Computed values

Compound  Case  Theory  Remark  Result
Si₃₀C₁₀O₅₅H₃₀ model of organosilicate glass (SiCOH) with a methyl-to-silicon ratio of 1:3  reaction Si-CH3 + NH3 → Si-NH2 + CH4 of one molecule with one Si-CH3 bond, TS for breaking one 1.83 Å Si-C bond singled out for low TS energy, attacked Si center bearing 3 O and 1 C, outgoing C attached to 3 H and 1 Si with its other bonds 110°, 111° and 112° from the one that breaks  r2SCAN+rVV10  the glass is a bond-switching model  imag. freq. (rest of host fixed) 1377 1/cm; leaving-group distance d(Si–C_lg) at the attacked Si 2.30 angstrom; internuclear distance r between the attacked silicon and the nitrogen of the attacking molecule 1.81 angstrom; d(N_molecule–H_transferred) 1.23 angstrom; separation between the departing carbon and the hydrogen being transferred 1.47 angstrom
a-SiOCN containing 11 at.% H (Si₄₀O₄₀N₁₈C₁₀H₁₄ cell)  reaction Si-N + NH3 → Si-NH2 + H-N of one molecule with one Si-N bond, at one 1.77 Å bond picked as typical, with the attacked Si bonded to 1 O, 2 N and 1 C, and the leaving N to 3 Si at angles of 107° and 122° to the bond, at the transition state  r2SCAN+rVV10  the glass is a bond-switching model; leaves out any barrier to the bond's final parting  imag. freq. (rest of host fixed) 1185 1/cm; leaving-group distance d(Si–N_lg) at the attacked Si 1.99 angstrom; internuclear distance r between the attacked silicon and the nitrogen of the attacking molecule 1.88 angstrom; d(N_molecule–H_transferred) 1.36 angstrom; separation between the departing nitrogen and the hydrogen being transferred 1.22 angstrom
a-Si:H with 10 at.% H (H₁₂Si₁₀₈ model)  reaction Si-Si + H2 → Si-H + H-Si of one molecule with one Si-Si bond, at one 2.37 Å bond picked for a low transition state, with the attacked Si bonded to 4 Si, and the leaving Si to 4 Si at angles of 84°, 121° and 131° to the bond, at the transition state  r2SCAN+rVV10  a learned potential made the glass; other bonds change too; the highest of 2 saddles; a higher saddle may lie on the way  imag. freq. (rest of host fixed) 71 1/cm; attacked silicon to leaving silicon distance 2.40 angstrom; distance of the molecule's attacking hydrogen atom from the attacked silicon atom 1.70 angstrom; distance between the attacking H of the molecule and the transferred H 0.98 angstrom; separation between the departing silicon and the hydrogen being transferred 3.02 angstrom
borophosphosilicate glass with a 3:2:14 molar ratio of boron to phosphorus to silicon (model composition Si₂₈B₆P₄O₇₅)  reaction Si-O + H2 → Si-H + H-O of one molecule with one Si-O bond, transition state for one 1.6 Å Si–O bond chosen for a low TS energy, attacked Si bonded to 4 O, leaving O bonded to 2 Si with a bond angle of 149°  r2SCAN+rVV10  the glass is a bond-switching model; other bonds change too; a higher saddle may lie on the way  imag. freq. (rest of host fixed) 400 1/cm; leaving-group distance d(Si–O_lg) at the attacked Si 1.75 angstrom; distance of the molecule's attacking hydrogen atom from the attacked silicon atom 1.51 angstrom; distance between the attacking H of the molecule and the transferred H 1.44 angstrom; separation between the departing oxygen and the hydrogen being transferred 1.98 angstrom
borosilicate glass with four B to 15 Si (modelled as Si30B8O72)  reaction B-O + H2O → B-OH + H-O of one molecule with one B-O bond, at one 1.36 Å bond picked as typical, with the attacked B bonded to 3 O, and the leaving O to 1 B and 1 Si at an angle of 125° to the bond, at the transition state  r2SCAN+rVV10  the glass is a bond-switching model  imag. freq. (rest of host fixed) 1073 1/cm; leaving-group distance d(B–O_lg) at the attacked B 1.59 angstrom; internuclear distance r between the attacked boron and the oxygen of the attacking molecule 1.55 angstrom; d(O_molecule–H_transferred) 1.29 angstrom; separation between the departing oxygen and the hydrogen being transferred 1.18 angstrom
Si₂N₂O in non-crystalline form  reaction Si-O + HF → Si-F + H-O of one molecule with one Si-O bond, transition state of attack on Si bonded to 1 O and 3 N at one representative 1.64 Å bond, displacing O bonded to 2 Si at 122° to that bond  r2SCAN+rVV10  a learned potential made the glass; other bonds change too; the highest of 2 saddles; the attacked bond doesn't fully break; a higher saddle may lie on the way  imag. freq. (rest of host fixed) 57 1/cm; leaving-group distance d(Si–O_lg) at the attacked Si 1.81 angstrom; internuclear distance r between the attacked silicon and the fluorine of the attacking molecule 2.19 angstrom; d(F_molecule–H_transferred) 3.53 angstrom; separation between the departing oxygen and the hydrogen being transferred 1.00 angstrom
amorphous Si₄₀O₇₀ (SiOₓ, x = 1.75)  reaction Si-O + HF → Si-F + H-O of one molecule with one Si-O bond, at one 1.63 Å bond picked as typical, with the attacked Si bonded to 3 O and 1 Si, and the leaving O to 2 Si at an angle of 147° to the bond, at the transition state  r2SCAN+rVV10  the glass is a bond-switching model; the attacked bond doesn't fully break  imag. freq. (rest of host fixed) 204 1/cm; leaving-group distance d(Si–O_lg) at the attacked Si 1.86 angstrom; internuclear distance r between the attacked silicon and the fluorine of the attacking molecule 1.97 angstrom; d(F_molecule–H_transferred) 1.43 angstrom; separation between the departing oxygen and the hydrogen being transferred 1.05 angstrom
Si-rich a-SiN:H with 13 at.% H (Si₅₂N₅₆H₁₆ model)  reaction Si-N + HF → Si-F + H-N of one molecule with one Si-N bond, at one 1.78 Å bond picked for a low transition state, with the attacked Si bonded to 3 N and 1 Si, and the leaving N to 3 Si at angles of 103° and 113° to the bond, at the transition state  r2SCAN+rVV10  the glass is a bond-switching model; the attacked bond doesn't fully break  imag. freq. (rest of host fixed) 453 1/cm; leaving-group distance d(Si–N_lg) at the attacked Si 1.88 angstrom; internuclear distance r between the attacked silicon and the fluorine of the attacking molecule 2.18 angstrom; d(F_molecule–H_transferred) 1.08 angstrom; separation between the departing nitrogen and the hydrogen being transferred 1.39 angstrom
HfSiO₄ in non-crystalline form  reaction Hf-O + NH3 → Hf-NH2 + H-O of one molecule with one Hf-O bond, at one 2.11 Å bond picked as typical, with the attacked Hf bonded to 6 O, and the leaving O to 1 Si and 2 Hf at angles of 92° and 135° to the bond, at the transition state  r2SCAN+rVV10  a learned potential made the glass; other bonds change too; the attacked bond doesn't fully break  imag. freq. (rest of host fixed) 316 1/cm; leaving-group distance d(Hf–O_lg) at the attacked Hf 2.42 angstrom; internuclear distance r between the attacked hafnium and the nitrogen of the attacking molecule 2.20 angstrom; d(N_molecule–H_transferred) 1.66 angstrom; separation between the departing oxygen and the hydrogen being transferred 0.98 angstrom
amorphous Hf2Si2O5N2  reaction Si-N + NH3 → Si-NH2 + H-N of one molecule with one Si-N bond, at one 1.69 Å bond picked as typical, with the attacked Si bonded to 2 O and 2 N, and the leaving N to 3 Si at angles of 120° and 151° to the bond, at the transition state  r2SCAN+rVV10  a learned potential made the glass; other bonds change too; the attacked bond doesn't fully break  imag. freq. (rest of host fixed) 574 1/cm; leaving-group distance d(Si–N_lg) at the attacked Si 1.80 angstrom; internuclear distance r between the attacked silicon and the nitrogen of the attacking molecule 1.89 angstrom; d(N_molecule–H_transferred) 1.54 angstrom; separation between the departing nitrogen and the hydrogen being transferred 1.14 angstrom
amorphous sp²-BN  reaction B-N + NH3 → B-NH2 + H-N of one molecule with one B-N bond, at one 1.51 Å bond picked for a low transition state and for a low product, with the attacked B bonded to 3 N, and the leaving N to 3 B at angles of 105° and 135° to the bond, at the transition state  r2SCAN+rVV10  the glass is a bond-switching model; the highest of 2 saddles  imag. freq. (rest of host fixed) 818 1/cm; leaving-group distance d(B–N_lg) at the attacked B 2.83 angstrom; internuclear distance r between the attacked boron and the nitrogen of the attacking molecule 1.47 angstrom; d(N_molecule–H_transferred) 1.21 angstrom; separation between the departing nitrogen and the hydrogen being transferred 1.48 angstrom
CaMgSi₂O₆ in non-crystalline form  reaction Si-O + H2O → Si-OH + H-O of one molecule with one Si-O bond, at one 1.59 Å bond picked as typical, with the attacked Si bonded to 4 O, and the leaving O to 1 Si and 2 Ca at angles of 129° and 130° to the bond, at the transition state  r2SCAN+rVV10  a learned potential made the glass; other bonds change too; the highest of 2 saddles; the attacked bond doesn't fully break; a higher saddle may lie on the way  imag. freq. (rest of host fixed) 375 1/cm; leaving-group distance d(Si–O_lg) at the attacked Si 1.57 angstrom; internuclear distance r between the attacked silicon and the oxygen of the attacking molecule 3.43 angstrom; d(O_molecule–H_transferred) 1.35 angstrom; separation between the departing oxygen and the hydrogen being transferred 2.37 angstrom
amorphous fluorinated silicon oxide (SiOF) with 7 at.% fluorine (simulation cell Si₃₆F₈O₆₈)  reaction Si-F + HF → Si-F + HF of one molecule with one Si-F bond, at one 1.59 Å bond picked as typical, with the attacked Si bonded to 1 F and 3 O, and the leaving F to 1 Si, at the transition state  r2SCAN+rVV10  the glass is a bond-switching model  imag. freq. (rest of host fixed) 432 1/cm; leaving-group distance d(Si–F_lg) at the attacked Si 1.86 angstrom; internuclear distance r between the attacked silicon and the fluorine of the attacking molecule 1.89 angstrom; d(F_molecule–H_transferred) 1.17 angstrom; separation between the departing fluorine and the hydrogen being transferred 1.14 angstrom
a-SiBCN containing 8 at.% H (Si₂₈B₂₄N₅₄C₈H₁₀ cell)  reaction Si-C + HBr → Si-Br + H-C of one molecule with one Si-C bond, TS for breaking one 1.93 Å Si-C bond singled out for low TS energy, attacked Si center bearing 3 N and 1 C, outgoing C attached to 2 B and 2 Si with its other bonds 95°, 112° and 129° from the one that breaks  r2SCAN+rVV10  the glass is a bond-switching model  imag. freq. (rest of host fixed) 376 1/cm; leaving-group distance d(Si–C_lg) at the attacked Si 1.99 angstrom; internuclear distance r between the attacked silicon and the bromine of the attacking molecule 3.03 angstrom; d(Br_molecule–H_transferred) 1.64 angstrom; separation between the departing carbon and the hydrogen being transferred 1.57 angstrom
organosilicate glass (SiCOH) with 25% of the bridging O atoms replaced by CH₂ (Si₃₂C₁₆O₄₈H₃₂ supercell)  reaction Si-O + H2 → Si-H + H-O of one molecule with one Si-O bond, TS, one representative site with initial d(Si–O) = 1.63 Å and ∠Si–O–Si = 144°, attacked Si neighbors 4 O, leaving O neighbors 2 Si  r2SCAN+rVV10  the glass is a bond-switching model  imag. freq. (rest of host fixed) 607 1/cm; leaving-group distance d(Si–O_lg) at the attacked Si 1.84 angstrom; distance of the molecule's attacking hydrogen atom from the attacked silicon atom 1.68 angstrom; distance between the attacking H of the molecule and the transferred H 1.28 angstrom; separation between the departing oxygen and the hydrogen being transferred 1.05 angstrom
OSG network (SiCOH) of composition Si₂₇C₁₈O₄₅H₅₄ with 1.5 silicon atoms per CH3 group  reaction Si-O + H2S → Si-SH + H-O of one molecule with one Si-O bond, transition state for one 1.63 Å Si–O bond chosen for a low TS energy, attacked Si bonded to 4 O, leaving O bonded to 2 Si with a bond angle of 126°  r2SCAN+rVV10  the glass is a bond-switching model  imag. freq. (rest of host fixed) 278 1/cm; leaving-group distance d(Si–O_lg) at the attacked Si 1.84 angstrom; internuclear distance r between the attacked silicon and the sulfur of the attacking molecule 2.59 angstrom; d(S_molecule–H_transferred) 1.71 angstrom; separation between the departing oxygen and the hydrogen being transferred 1.13 angstrom
Zr₂Al₂O₇ in non-crystalline form  reaction Al-O + NH3 → Al-NH2 + H-O of one molecule with one Al-O bond, at one 1.78 Å bond picked as typical, with the attacked Al bonded to 5 O, and the leaving O to 2 Al and 1 Zr at angles of 95° and 136° to the bond, at the transition state  r2SCAN+rVV10  a learned potential made the glass; other bonds change too; the attacked bond doesn't fully break  imag. freq. (rest of host fixed) 1033 1/cm; leaving-group distance d(Al–O_lg) at the attacked Al 1.76 angstrom; internuclear distance r between the attacked aluminum and the nitrogen of the attacking molecule 2.03 angstrom; d(N_molecule–H_transferred) 1.28 angstrom; separation between the departing oxygen and the hydrogen being transferred 1.25 angstrom
SiCO glass without hydrogen (carbon content 9 at.%, represented by Si₄₂C₁₀O₆₄)  reaction Si-O + HF → Si-F + H-O of one molecule with one Si-O bond, TS, one representative site with initial d(Si–O) = 1.63 Å and ∠Si–O–Si = 134°, attacked Si neighbors 4 O, leaving O neighbors 2 Si  r2SCAN+rVV10  the glass is a bond-switching model; the attacked bond doesn't fully break  imag. freq. (rest of host fixed) 283 1/cm; leaving-group distance d(Si–O_lg) at the attacked Si 1.75 angstrom; internuclear distance r between the attacked silicon and the fluorine of the attacking molecule 2.02 angstrom; d(F_molecule–H_transferred) 1.42 angstrom; separation between the departing oxygen and the hydrogen being transferred 1.06 angstrom
amorphous SiCN:H with a hydrogen content of 39 at.% (simulation cell Si₃₆N₂₂C₂₈H₅₄)  reaction Si-N + H2S → Si-SH + H-N of one molecule with one Si-N bond, at one 1.73 Å bond picked as typical, with the attacked Si bonded to 2 N and 2 C, and the leaving N to 1 H and 2 Si at angles of 121° and 123° to the bond, at the transition state  r2SCAN+rVV10  the glass is a bond-switching model; the attacked bond doesn't fully break  imag. freq. (rest of host fixed) 158 1/cm; leaving-group distance d(Si–N_lg) at the attacked Si 1.88 angstrom; internuclear distance r between the attacked silicon and the sulfur of the attacking molecule 2.99 angstrom; d(S_molecule–H_transferred) 2.05 angstrom; separation between the departing nitrogen and the hydrogen being transferred 1.06 angstrom
ZrO₂ in non-crystalline form  reaction Zr-O + NH3 → Zr-NH2 + H-O of one molecule with one Zr-O bond, transition state at one 2.02 Å bond chosen for its low TS energy, attacked Zr coordinated by 6 O, leaving O by 3 Zr at 130° and 132° to that bond  r2SCAN+rVV10  a learned potential made the glass; other bonds change too; the attacked bond doesn't fully break  imag. freq. (rest of host fixed) 869 1/cm; leaving-group distance d(Zr–O_lg) at the attacked Zr 2.24 angstrom; internuclear distance r between the attacked zirconium and the nitrogen of the attacking molecule 2.46 angstrom; d(N_molecule–H_transferred) 1.40 angstrom; separation between the departing oxygen and the hydrogen being transferred 1.17 angstrom
Al₂O₃ in non-crystalline form  reaction Al-O + CH3OH → Al-OCH3 + H-O of one molecule with one Al-O bond, transition state at one 1.73 Å bond chosen for its low TS energy, attacked Al coordinated by 4 O, leaving O by 3 Al at 127° and 134° to that bond  r2SCAN+rVV10  a learned potential made the glass; other bonds change too; the attacked bond doesn't fully break  imag. freq. (rest of host fixed) 659 1/cm; leaving-group distance d(Al–O_lg) at the attacked Al 1.77 angstrom; internuclear distance r between the attacked aluminum and the oxygen of the attacking molecule 2.02 angstrom; d(O_molecule–H_transferred) 1.19 angstrom; separation between the departing oxygen and the hydrogen being transferred 1.25 angstrom
Nb₂O₅ in non-crystalline form  reaction Nb-O + H2O → Nb-OH + H-O of one molecule with one Nb-O bond, at one 1.86 Å bond picked for a low transition state and for a low product, with the attacked Nb bonded to 5 O, and the leaving O to 2 Nb at an angle of 110° to the bond, at the transition state  r2SCAN+rVV10  a learned potential made the glass; other bonds change too; the attacked bond doesn't fully break  imag. freq. (rest of host fixed) 988 1/cm; leaving-group distance d(Nb–O_lg) at the attacked Nb 2.06 angstrom; internuclear distance r between the attacked niobium and the oxygen of the attacking molecule 2.24 angstrom; d(O_molecule–H_transferred) 1.19 angstrom; separation between the departing oxygen and the hydrogen being transferred 1.27 angstrom
amorphous SiO₂ (OH/Si = 1/6, modeled as Si₃₆O₇₅H₆)  reaction Si-OH + H2O → Si-OH + H2O of one molecule with one Si-OH bond, at one 1.62 Å bond picked for a low product, with the attacked Si bonded to 4 O, and the leaving O to 1 H and 1 Si at an angle of 116° to the bond, at the transition state  r2SCAN+rVV10  the glass is a bond-switching model; leaves out any barrier to the bond's final parting  imag. freq. (rest of host fixed) 948 1/cm; leaving-group distance d(Si–O_lg) at the attacked Si 1.84 angstrom; internuclear distance r between the attacked silicon and the oxygen of the attacking molecule 1.77 angstrom; d(O_molecule–H_transferred) 1.20 angstrom; separation between the departing oxygen and the hydrogen being transferred 1.22 angstrom
amorphous TiO2  reaction Ti-O + H2 → Ti-H + H-O of one molecule with one Ti-O bond, at one 2.22 Å bond picked as typical, with the attacked Ti bonded to 6 O, and the leaving O to 4 Ti at angles of 101°, 109° and 141° to the bond, at the transition state  r2SCAN+rVV10  a learned potential made the glass; other bonds change too; reducing the cations instead may be far more favourable  imag. freq. (rest of host fixed) 190 1/cm; leaving-group distance d(Ti–O_lg) at the attacked Ti 2.99 angstrom; distance of the molecule's attacking hydrogen atom from the attacked titanium atom 1.92 angstrom; distance between the attacking H of the molecule and the transferred H 0.95 angstrom; separation between the departing oxygen and the hydrogen being transferred 1.23 angstrom
amorphous C₉₆H₅₄ (a-C:H, [H] = 36 at.%)  reaction C=C + H2O → C(OH)-CH of one molecule with one C=C bond, at one 1.34 Å bond picked as typical, with the attacked C bonded to 1 H and 2 C, and the double bond's other C to 3 C at angles of 117° and 126° to the bond, at the transition state  r2SCAN+rVV10  the glass is a bond-switching model  imag. freq. (rest of host fixed) 142 1/cm; distance from the attacked C to the double bond's other C 1.42 Å; internuclear distance r between the attacked carbon and the oxygen of the attacking molecule 2.22 angstrom; d(O_molecule–H_transferred) 1.71 angstrom; distance from the double bond's other C to the transferred H 1.16 Å
Ta₂O₅ in non-crystalline form  reaction Ta-O + HF → Ta-F + H-O of one molecule with one Ta-O bond, transition state for one 2.06 Å Ta–O bond chosen for a low TS energy, attacked Ta bonded to 5 O, leaving O bonded to 2 Ta with a bond angle of 139°  r2SCAN+rVV10  a learned potential made the glass; the attacked bond doesn't fully break  imag. freq. (rest of host fixed) 335 1/cm; leaving-group distance d(Ta–O_lg) at the attacked Ta 2.11 angstrom; internuclear distance r between the attacked tantalum and the fluorine of the attacking molecule 3.01 angstrom; d(F_molecule–H_transferred) 0.96 angstrom; separation between the departing oxygen and the hydrogen being transferred 2.04 angstrom
phosphosilicate glass (PSG) with P:Si = 1:8 (Si₃₂P₄O₇₄ model)  reaction P-O + NH3 → P-NH2 + H-O of one molecule with one P-O bond, at the saddle point for cleavage of one representative 1.56 Å bond between the attacked P, bound to 4 O, and the leaving O, bridging 1 P and 1 Si at 143°  r2SCAN+rVV10  the glass is a bond-switching model; the highest of 2 saddles; the H passes by way of another atom; a higher saddle may lie on the way  imag. freq. (rest of host fixed) 1109 1/cm; leaving-group distance d(P–O_lg) at the attacked P 1.65 angstrom; internuclear distance r between the attacked phosphorus and the nitrogen of the attacking molecule 1.95 angstrom; d(N_molecule–H_transferred) 1.36 angstrom; separation between the departing oxygen and the hydrogen being transferred 3.23 angstrom
Y₂Si₂O₇ in non-crystalline form  reaction Y-O + H2O → Y-OH + H-O of one molecule with one Y-O bond, at one 2.26 Å bond picked for a low product, with the attacked Y bonded to 8 O, and the leaving O to 1 Si and 2 Y at angles of 98° and 141° to the bond, at the transition state  r2SCAN+rVV10  a learned potential made the glass; other bonds change too; the attacked bond doesn't fully break; a higher saddle may lie on the way  imag. freq. (rest of host fixed) 378 1/cm; leaving-group distance d(Y–O_lg) at the attacked Y 2.86 angstrom; internuclear distance r between the attacked yttrium and the oxygen of the attacking molecule 2.39 angstrom; d(O_molecule–H_transferred) 1.19 angstrom; separation between the departing oxygen and the hydrogen being transferred 1.26 angstrom
densified non-crystalline SiO₂  reaction Si-O + H2O → Si-OH + H-O of one molecule with one Si-O bond, TS, one representative site with initial d(Si–O) = 1.63 Å and ∠Si–O–Si = 131°, attacked Si neighbors 4 O, leaving O neighbors 2 Si  r2SCAN+rVV10  the glass is a bond-switching model; the attacked bond doesn't fully break  imag. freq. (rest of host fixed) 956 1/cm; leaving-group distance d(Si–O_lg) at the attacked Si 1.89 angstrom; internuclear distance r between the attacked silicon and the oxygen of the attacking molecule 1.81 angstrom; d(O_molecule–H_transferred) 1.26 angstrom; separation between the departing oxygen and the hydrogen being transferred 1.18 angstrom
hydrogenated amorphous silicon nitride (SiN:H) with 20% H (modelled as Si44N62H26)  reaction Si-H + H2O → Si-OH + H2 of one molecule with one Si-H bond, at one 1.48 Å bond picked as typical, with the attacked Si bonded to H at 1.48, N at 1.74, N at 1.75 and N at 1.78 Å, and the leaving H to 1 Si, at the transition state  r2SCAN+rVV10  the glass is a bond-switching model  imag. freq. (rest of host fixed) 1078 1/cm; leaving-group distance d(Si–H_lg) at the attacked Si 1.71 angstrom; internuclear distance r between the attacked silicon and the oxygen of the attacking molecule 1.87 angstrom; d(O_molecule–H_transferred) 1.24 angstrom; distance of the transferred hydrogen atom from the leaving hydrogen atom 0.98 angstrom
amorphous GeSe2  reaction Se-Se + HF → Se-F + H-Se of one molecule with one Se-Se bond, at one 2.36 Å bond picked as typical, with the attacked Se bonded to 1 Se and 1 Ge, and the leaving Se to 1 Ge and 1 Se at an angle of 98° to the bond, at the transition state  r2SCAN+rVV10  a learned potential made the glass; the attacked bond doesn't fully break; a higher saddle may lie on the way  imag. freq. (rest of host fixed) 52 1/cm; attacked selenium to leaving selenium distance 2.50 angstrom; internuclear distance r between the attacked selenium and the fluorine of the attacking molecule 2.01 angstrom; d(F_molecule–H_transferred) 4.36 angstrom; separation between the departing selenium and the hydrogen being transferred 1.50 angstrom
As₂Se₃ in non-crystalline form  reaction As-Se + H2O → As-OH + H-Se of one molecule with one As-Se bond, TS, one representative site with initial d(As–Se) = 2.43 Å and ∠As–Se–As = 98°, attacked As neighbors 3 Se, leaving Se neighbors 2 As  r2SCAN+rVV10  a learned potential made the glass  imag. freq. (rest of host fixed) 612 1/cm; leaving-group distance d(As–Se_lg) at the attacked As 4.14 angstrom; internuclear distance r between the attacked arsenic and the oxygen of the attacking molecule 1.92 angstrom; d(O_molecule–H_transferred) 1.25 angstrom; separation between the departing selenium and the hydrogen being transferred 1.69 angstrom